Task: estimate the PBEsol result for ScRu2 (P63/mmc) (r2SCAN structure).
Answer: ⟨vF⟩ 3.26 ×10⁵ m/s